First-principles data

CdPb3SSeTe2 [Fmmm, no. 69]; DFT-PBEsol (remark: doubtful: the cell and its end members may not have kept one structure); excess enthalpy over a mechanical mixture of Pmmm Pb4SSeTe2 and Pmmm Cd4SSeTe2: -6.913 meV/atom
Cd3PbSSeTe2 [Fmmm, no. 69]; DFT-PBEsol (remark: doubtful: the cell and its end members may not have kept one structure); excess enthalpy over a mechanical mixture of Pmmm Pb4SSeTe2 and Pmmm Cd4SSeTe2: -13.11 meV/atom
Cd5Pb3S2Se2Te4 [Fmmm]; DFT (r2SCAN) (remark: doubtful: the cell and its end members may not have kept one structure); excess enthalpy over a mechanical mixture of Pmmm Pb4SSeTe2 and Pmmm Cd4SSeTe2: 42.14 meV/atom